Computed values

Calculations on a neutral Ta vacancy in Ta2NbN3 (space group R32) (24-atom cell) with r2SCAN yield an average displacement of first-nearest-neighbor atoms away from the defect site of 0.116 angstrom and a maximum atomic displacement in the host lattice of 0.121 angstrom.

Calculations on a neutral Pb vacancy (V_Pb) in PbMg5 (space group R32) (24-atom supercell) with PBEsol yield an average displacement of first-nearest-neighbor atoms away from the defect site of -0.072 angstrom and a maximum atomic displacement in the host lattice of 0.079 angstrom.

With PBEsol, we obtain for a neutral N vacancy in willemite-II Si3N4 (space group I-43d) (28-atom cell) an average displacement of first-nearest-neighbor atoms away from the defect site of -0.062 angstrom and a maximum atomic displacement in the host lattice of 0.079 angstrom.

Calculations on a neutral Pb vacancy (V_Pb) (6-fold site) in shandite (Pb2Ni3S2) (28-atom supercell) with r2SCAN yield an average displacement of first-nearest-neighbor atoms away from the defect site of 0.082 angstrom and a maximum atomic displacement in the host lattice of 0.088 angstrom.

Calculations on a neutral Ti vacancy (V_Ti) (site 4 of 6) in Ti3Zr2 (space group Cm) (30-atom supercell) with PBEsol yield an average displacement of first-nearest-neighbor atoms away from the defect site of 0.002 angstrom and a maximum atomic displacement in the host lattice of 0.135 angstrom.

Calculations on a neutral In-on-Ga antisite in CuPt-ordered InGaAs2 (space group R3m) (28-atom cell) with PBEsol yield an average displacement of first-nearest-neighbor atoms away from the defect site of 0.137 angstrom and a maximum atomic displacement in the host lattice of 0.137 angstrom.

With PBEsol, we obtain for a neutral Hg-on-Zn antisite in CdHgZnTe3 (space group P3m1) (24-atom cell) an average displacement of first-nearest-neighbor atoms away from the defect site of 0.133 angstrom and a maximum atomic displacement in the host lattice of 0.147 angstrom.

With PBEsol, we obtain for a neutral O vacancy (next to 1 Cd and 3 Ga) in MgCdInGa3O8 (space group R3m) (28-atom cell) an average displacement of first-nearest-neighbor atoms away from the defect site of -0.099 angstrom and a maximum atomic displacement in the host lattice of 0.462 angstrom.

Calculations on a neutral N vacancy (V_N) (next to 6 Sc) in AlGaSc2N4 (space group R3m) (32-atom supercell) with PBE yield an average displacement of first-nearest-neighbor atoms away from the defect site of 0.049 angstrom and a maximum atomic displacement in the host lattice of 0.051 angstrom.

Calculations on a neutral Bi vacancy (V_Bi) in BiSb (space group R3m) (32-atom supercell) with PBEsol yield an average displacement of first-nearest-neighbor atoms away from the defect site of -0.305 angstrom and a maximum atomic displacement in the host lattice of 0.729 angstrom.

Calculations on a neutral Al-on-Ga antisite (site 1 of 3) in Ru6Ga5Al (space group Pmmm) (24-atom cell) with PBE yield an average displacement of first-nearest-neighbor atoms away from the defect site of 0.002 angstrom and a maximum atomic displacement in the host lattice of 0.022 angstrom.

With PBEsol, we obtain for a neutral O vacancy (V_O) in RbCsO (space group I-4m2) (biaxial ε∥ = -0.5% on (001), 24 atoms/cell) an average displacement of first-nearest-neighbor atoms away from the defect site of 0.170 angstrom and a maximum atomic displacement in the host lattice of 0.231 angstrom.

With PBEsol, we obtain for a neutral Si-on-C antisite (Si_C) in 3C-SiC (54-atom supercell) an average displacement of first-nearest-neighbor atoms away from the defect site of 0.243 angstrom and a maximum atomic displacement in the host lattice of 0.243 angstrom.

With rev-vdW-DF2, we obtain for a neutral W-on-Se antisite (site 5 of 7) in WMo3SSe7 (space group P3m1) (36-atom cell) an average displacement of first-nearest-neighbor atoms away from the defect site of -0.124 angstrom and a maximum atomic displacement in the host lattice of 0.132 angstrom.

With PBEsol, we obtain for a neutral Sb-on-Be antisite (Sb_Be) in BeNaSb (space group P63/mmc) (biaxial ε∥ = -1.6% on (0001), 24 atoms/cell) an average displacement of first-nearest-neighbor atoms away from the defect site of 0.204 angstrom and a maximum atomic displacement in the host lattice of 0.366 angstrom.

Calculations on a neutral Nb vacancy in Nb2HfO6 (space group P42/mnm) (36-atom cell) with r2SCAN yield an average displacement of first-nearest-neighbor atoms away from the defect site of 0.136 angstrom and a maximum atomic displacement in the host lattice of 0.293 angstrom.

With PBEsol, we obtain for a neutral Nb-on-Ta antisite (Nb_Ta) in NbTaMgO6 (space group P-421m) (36-atom supercell) an average displacement of first-nearest-neighbor atoms away from the defect site of -0.003 angstrom and a maximum atomic displacement in the host lattice of 0.006 angstrom.

With r2SCAN, we obtain for a neutral As vacancy (V_As) in Al4PAs2Sb (space group P-42m) (64-atom supercell) an average displacement of first-nearest-neighbor atoms away from the defect site of -0.248 angstrom and a maximum atomic displacement in the host lattice of 0.424 angstrom.

Calculations on a neutral Nb-on-Zr antisite (Nb_Zr) in NbZrC2 (space group R-3m) (28-atom supercell) with PBE yield an average displacement of first-nearest-neighbor atoms away from the defect site of -0.042 angstrom and a maximum atomic displacement in the host lattice of 0.042 angstrom.

With PBEsol, we obtain for a neutral Br-on-Cl antisite (Br_Cl) (next to 3 Na and 3 Tl) in TlNa4Cl4Br (space group R-3m) (30-atom supercell) an average displacement of first-nearest-neighbor atoms away from the defect site of 0.081 angstrom and a maximum atomic displacement in the host lattice of 0.085 angstrom.

With PBE, we obtain for a neutral Si vacancy (V_Si) (site 4 of 5) in GeSi5N8 (space group Pm) (28-atom supercell) an average displacement of first-nearest-neighbor atoms away from the defect site of 0.083 angstrom and a maximum atomic displacement in the host lattice of 0.148 angstrom.

With PBEsol, we obtain for a neutral Sn-on-Co antisite (Sn_Co) in SnCoRu2 (space group Fm-3m) (32-atom supercell) an average displacement of first-nearest-neighbor atoms away from the defect site of 0.027 angstrom and a maximum atomic displacement in the host lattice of 0.048 angstrom.

Calculations on a neutral Ge vacancy (V_Ge) (site 2 of 6) in Ge3Si (space group P3m1) (32-atom supercell) with PBE yield an average displacement of first-nearest-neighbor atoms away from the defect site of -0.156 angstrom and a maximum atomic displacement in the host lattice of 0.389 angstrom.

With PBEsol, we obtain for a neutral F vacancy (V_F) (site 1 of 3) in CsBrF4 (space group Immm) (24-atom supercell) an average displacement of first-nearest-neighbor atoms away from the defect site of -0.135 angstrom and a maximum atomic displacement in the host lattice of 0.175 angstrom.